DFT results

compound & symmetry & system & theory & electronic density of states near the Fermi level (within about 0.2 eV) [states/eV per atom] \\
\hline
RbO$_2$F$_2$ & C2/m & (100) face, 10.0 Å film & r2SCAN & 0.560 \\